compound; system; theory; remark; ¹⁷O QCC (C_Q) [MHz]; EFG asymmetry parameter η
InGaZnO4 (amorphous); "O atom (bonded to 1 In, 1 Ga and 1 Zn; 2.56 Å from the defect) at interstitial H (charge +1; as a hydroxyl; nearest metals Ga at 2.4 Å, Zn at 2.4 Å, Zn at 2.5 Å, Zn at 2.8 Å and Ga at 2.9 Å)"; r2SCAN meta-GGA; "such values missed their lab check; a learned potential made the glass"; -2.93; 0.39